DFT results

| Compound | Symmetry | System | Theory | Remark | Result |
|---|---|---|---|---|---|
| PbHfBa<sub>2</sub>O<sub>6</sub> | P4/mmm, No. 123 | +1.2% axial strain in the [001] direction | r2SCAN meta-GGA | doubtful | hole effective mass (harmonic mean over directions) 0.578 m_e |
| ordered Sn<sub>0.125</sub>Si<sub>0.875</sub>C | P3m1, No. 156 | under biaxial strain of +2.4% in the (0001) plane | r2SCAN meta-GGA | - | hole effective mass (harmonic mean over directions) 0.629 m_e; E<sub>strain</sub> 20.99 meV/atom; direction-averaged in-plane stress σ<sub>ip</sub> (positive for tension) 12.13 GPa |
| Zn<sub>2</sub>MgSe<sub>3</sub> | Imm2, No. 44 | - | RPBE | - | hole effective mass (harmonic mean over directions) 0.329 m_e |
| indium orthovanadate | Cmmm, No. 65 | - | DFT (PBEsol) | - | hole effective mass (harmonic mean over directions) 1.889 m_e |
| Ga3AlO6 | Cm | +1.5% uniaxial strain along [001] | DFT (PBE) | - | hole effective mass (harmonic mean over directions) 3.881 m_e |
| gadolinium trichloride | P6<sub>3</sub>/m, No. 176 | uniaxial [0001] strain of +2%, laterally clamped | DFT (PBEsol) | doubtful | hole effective mass (harmonic mean over directions) 1.823 m_e |
| SnZrSr<sub>2</sub>O<sub>6</sub> | I4/m, No. 87 | - | DFT (PBEsol) | doubtful | hole effective mass (harmonic mean over directions) 2.286 m_e |
| Cs3Sb | Fm-3m | at 2 GPa | PBE+D3 | - | hole effective mass (harmonic mean over directions) 0.609 m_e |
| Ba2YTaF12 | C222 | - | AM05 | doubtful | hole effective mass (harmonic mean over directions) 5.914 m_e |
| AsAlO<sub>3</sub> | R3m, No. 160 | under an applied pressure of 3 GPa | r2SCAN meta-GGA | - | hole effective mass (harmonic mean over directions) 1.422 m_e |
| Ga<sub>2</sub>InN<sub>3</sub> | P3m1, No. 156 | - | PW91 | - | hole effective mass (harmonic mean over directions) 0.340 m_e |
| gamma-phosphorus(V) nitride | - | +2.4% equibiaxial strain in (001), other strain components zero | DFT (PBEsol) | - | hole effective mass (harmonic mean over directions) 0.939 m_e; E<sub>strain</sub> 17.50 meV/atom; direction-averaged in-plane stress σ<sub>ip</sub> (positive for tension) 12.29 GPa |
| tripotassium antimonide | P6<sub>3</sub>/mmc, No. 194 | - | PBE+D3 | doubtful | hole effective mass (harmonic mean over directions) 1.454 m_e |
| TiHfZrSr<sub>3</sub>O<sub>9</sub> | Amm2, No. 38 | under an applied pressure of 20 GPa | DFT (PBEsol) | - | hole effective mass (harmonic mean over directions) 1.243 m_e |
| ZnGeCl<sub>6</sub> | R-3, No. 148 | at the lattice parameters of ZnSnCl<sub>6</sub> | r2SCAN+D3(BJ) | - | hole effective mass (harmonic mean over directions) 2.215 m_e |
| LiBiBr4 | C2/m | - | DFT (PBE) | doubtful | hole effective mass (harmonic mean over directions) 1.149 m_e |